Simulation summary

Within rev-vdW-DF2, the (100) surface of WMoN2 in Imm2 (4.3 Å film) is found to have an electronic DOS in a window of about ±0.2 eV centered on the Fermi energy of 0.657 states/eV per atom.